Computed values

triclinic GaIn5Mg4 in P-1, no. 2; r²SCAN; atomic volume: 23 Å³ per atom
monoclinic Sn2InBi3Se8 in C2/m, no. 12; the study of doping limits (r2SCAN+rVV10, against HSE06's band edges); n-type pinning energy below the CBM: -0.03 eV; p-type dopability limit above the valence band edge: 0.48 eV; larger of the doping-limit offsets EC − E_lim(n) and E_lim(p) − EV: 0.48 eV
chalcopyrite SnMgAs2; r2SCAN+rVV10; crystal density: 4.45 g cm⁻³; formation energy ΔEcp relative to the most competing phases: -23 meV per atom; cohesive energy per atom: 3.24 eV per atom
orthorhombic AlRu48W15 in Fmm2, no. 42, isolated Al solute atom; r²SCAN (remark: with the Al on Ru); dopant solution energy: -0.95 eV; enthalpy of solution of the dopant at saturation: 0.74 eV; ΔV per solute atom: 0.9 Å^3; Eb (solute–vacancy): 0.18 eV
tetragonal MoTa5 in P4/mmm, no. 123; r2SCAN+rVV10; modulus of rigidity: 66 GPa; E-modulus: 181 GPa
AuCu3-type Pd3Mg (111); RPBE (remark: on (111), next to Mg and Pd); dissociation barrier of adsorbed O2 (RPBE): 0.18 eV; RPBE energy of O2 fragments coadsorbed on neighboring sites: -2.26 eV
orthorhombic HgYCsS3 in Cmcm, no. 63; HSE06+D3; calculated band gap Eg: 3.1 eV
cubic NbTl3Te4 (211) in I-43m, no. 217; r2SCAN+rVV10; specific surface energy: 0.3 J m⁻²
BaBe2Si2O7 in Pmn21; r²SCAN; static dielectric constant κ: 9
tetragonal CdCuAgSiSe4 in I-4, no. 82; r2SCAN+rVV10; particle elongation (Gibbs–Wulff construction): 1; flatness of the minimum-surface-energy crystal shape: 1.373; proportion of the equilibrium particle surface occupied by the dominant facet type: 21 %; average surface energy γ_avg of the Wulff particle: 0.53 J m⁻²; energy of formation of a 5 nm nanocrystal: -0.332 eV per atom; Wadell sphericity of the Wulff polyhedron: 0.94
NdFeRu in Imma, neutral Fe vacancy, Fe-rich; r2SCAN+rVV10; defect formation enthalpy ΔHf: 1.6 eV
trigonal MgBi4Te7 in P-3m1, no. 164; HSE06+D3; magnetization M: 0.0 μ_B/atom
tetragonal In4SbTe3 (100) in I4/mmm, no. 139; r2SCAN+rVV10; specific surface energy: 0.4 J m⁻²
tetragonal CdAg2GeTe4 in I-4, no. 82; HSE06+D3; calculated minimum direct energy gap: 0.96 eV; calculated SOC-corrected band gap: 0.72 eV; crystal density: 6.17 g cm⁻³; formation energy ΔEcp relative to the most competing phases: 27 meV per atom
orthorhombic VSCl (012) in Pmmn, no. 59; r2SCAN+rVV10; specific surface energy: 0.2 J m⁻²
tetradymite-type Bi2Te2Se in R-3m; vdW-DF-cx; magnetization M: 0.0 μ_B/atom